Calculated properties

1. Ba2LaFeO6 [Fm-3m]: r2SCAN+U average on-site force constant of Ba 78 N/m, average on-site force constant of La 235 N/m, average on-site force constant of Fe 424 N/m, average on-site force constant of O 139 N/m
2. Cs2MnF5 [P4/mmm]: r2SCAN+U average on-site force constant of Cs 34 N/m, average on-site force constant of Mn 413 N/m, average on-site force constant of F 98 N/m
3. pyrochlore Y₂Hf₂O₇ [Fd-3m]: DFT (r2SCAN) average on-site force constant of Y 160 N/m, average on-site force constant of Hf 379 N/m, average on-site force constant of O 201 N/m
4. Mn₃Fe₂Si₃ [P6₃/mcm]: DFT (r2SCAN) average on-site force constant of Mn 138 N/m, average on-site force constant of Fe 212 N/m, average on-site force constant of Si 190 N/m
5. MgS [P6₃mc]: DFT (r2SCAN) average on-site force constant of Mg 114 N/m, average on-site force constant of S 126 N/m
6. Bi₂In₄S₉ [P2₁/m]: r2SCAN+rVV10 average on-site force constant of Bi 105 N/m, average on-site force constant of In 130 N/m, average on-site force constant of S 113 N/m
7. Ta₃Se₄ [P6₃/m]: DFT (r2SCAN) average on-site force constant of Ta 225 N/m, average on-site force constant of Se 165 N/m
8. CuGaSnSe₄ [I-4]: r2SCAN+rVV10 average on-site force constant of Cu 64 N/m, average on-site force constant of Ga 153 N/m, average on-site force constant of Sn 184 N/m, average on-site force constant of Se 126 N/m
9. SrAg₂Si₂ [I4/mmm]: DFT (r2SCAN) average on-site force constant of Sr 80 N/m, average on-site force constant of Ag 62 N/m, average on-site force constant of Si 116 N/m
10. layered perovskite Li₂SrTa₂O₇ [Cmcm]: DFT (r2SCAN) average on-site force constant of Li 52 N/m, average on-site force constant of Sr 114 N/m, average on-site force constant of Ta 528 N/m, average on-site force constant of O 217 N/m
11. AgCoInF₆ [P-31c]: r2SCAN+U average on-site force constant of Ag 53 N/m, average on-site force constant of Co 205 N/m, average on-site force constant of In 340 N/m, average on-site force constant of F 107 N/m
12. Cs₂KMnF₆ [I4/mmm]: r2SCAN+U average on-site force constant of Cs 34 N/m, average on-site force constant of K 62 N/m, average on-site force constant of Mn 405 N/m, average on-site force constant of F 85 N/m
13. Ca₄(CN₂)N₂ [Pnma]: DFT (r2SCAN) average on-site force constant of Ca 127 N/m, average on-site force constant of C 828 N/m, average on-site force constant of N 291 N/m
14. L12 TiPt₃ [Pm-3m]: DFT (r2SCAN) average on-site force constant of Ti 111 N/m, average on-site force constant of Pt 181 N/m
15. NaBaP₃O₆N₃H₃ [C2/m]: DFT (r2SCAN) average on-site force constant of Na 46 N/m, average on-site force constant of Ba 99 N/m, average on-site force constant of P 973 N/m, average on-site force constant of O 349 N/m, average on-site force constant of N 611 N/m, average on-site force constant of H 250 N/m
16. BaPtRhO₆ [P312]: DFT (r2SCAN) average on-site force constant of Ba 69 N/m, average on-site force constant of Pt 644 N/m, average on-site force constant of Rh 557 N/m, average on-site force constant of O 200 N/m
17. Be₂Si₂AsP₃ [C2]: DFT (r2SCAN) average on-site force constant of Be 143 N/m, average on-site force constant of Si 254 N/m, average on-site force constant of As 212 N/m, average on-site force constant of P 222 N/m
18. CsZn₄As₃ [P4/mmm]: DFT (r2SCAN) average on-site force constant of Cs 25 N/m, average on-site force constant of Zn 69 N/m, average on-site force constant of As 106 N/m
19. CaBe2Ge2-type UCo₂P₂: DFT (r2SCAN) average on-site force constant of U 166 N/m, average on-site force constant of Co 192 N/m, average on-site force constant of P 190 N/m
20. In₂Te₅ [I4/m]: r2SCAN+rVV10 average on-site force constant of In 108 N/m, average on-site force constant of Te 83 N/m
21. NaSrP₃O₉ [P-1]: DFT (r2SCAN) average on-site force constant of Na 57 N/m, average on-site force constant of Sr 120 N/m, average on-site force constant of P 1035 N/m, average on-site force constant of O 384 N/m
22. In2TiO5 [Pnma]: DFT (r2SCAN) average on-site force constant of In 226 N/m, average on-site force constant of Ti 412 N/m, average on-site force constant of O 202 N/m
23. Ru2O5 [C2/m]: DFT (r2SCAN) average on-site force constant of Ru 523 N/m, average on-site force constant of O 228 N/m
24. CsNO3 [P31]: DFT (r2SCAN) average on-site force constant of Cs 31 N/m, average on-site force constant of N 930 N/m, average on-site force constant of O 365 N/m
25. YPSe₂S₂ [P-1]: r2SCAN+rVV10 average on-site force constant of Y 126 N/m, average on-site force constant of P 338 N/m, average on-site force constant of Se 128 N/m, average on-site force constant of S 151 N/m
26. GeO₂ [Pna2₁]: DFT (r2SCAN) average on-site force constant of Ge 610 N/m, average on-site force constant of O 315 N/m
27. Cu2SnS2 [Pm]: DFT (r2SCAN) average on-site force constant of Cu 61 N/m, average on-site force constant of Sn 68 N/m, average on-site force constant of S 112 N/m
28. Rb₂AgCdBr₅ [Cmc2₁]: r2SCAN+rVV10 average on-site force constant of Rb 33 N/m, average on-site force constant of Ag 50 N/m, average on-site force constant of Cd 63 N/m, average on-site force constant of Br 50 N/m
29. CuTi₂O₂(PO₄)₂ [P2₁/c]: DFT (r2SCAN) average on-site force constant of Cu 203 N/m, average on-site force constant of Ti 424 N/m, average on-site force constant of P 986 N/m, average on-site force constant of O 331 N/m
30. TiAt₂ [P-3m1]: r2SCAN+rVV10 average on-site force constant of Ti 79 N/m, average on-site force constant of At 64 N/m
31. P-Cu₂WS₄: r2SCAN+rVV10 average on-site force constant of Cu 102 N/m, average on-site force constant of W 526 N/m, average on-site force constant of S 177 N/m
32. Ca₂Mn₂O₂SeS [Cm]: DFT (r2SCAN) average on-site force constant of Ca 101 N/m, average on-site force constant of Mn 144 N/m, average on-site force constant of O 160 N/m, average on-site force constant of Se 106 N/m, average on-site force constant of S 96 N/m